First-principles data

With DFT-HSE06, we obtain for Ni on Y's site in cubic Y2O3 (space group Ia-3) (charge 0, spin 1/2, on the Y site with 6 O at a mean 2.28 Å, about Ci symmetry, nucleus: Y with 6 O at 2.24 to 2.34 Å, 3.4 Å from the atom with the most spin, mean of 2 alike) (remark: hardly checked against measurements for such a metal; the isotropic part lacks core polarization) a smallest-magnitude principal value of the ⁸⁹Y hyperfine tensor of -0.66 MHz, a ⁸⁹Y principal hyperfine coupling constant (intermediate in magnitude) of -1.05 MHz and a largest-magnitude principal value of the ⁸⁹Y hyperfine tensor of -1.39 MHz.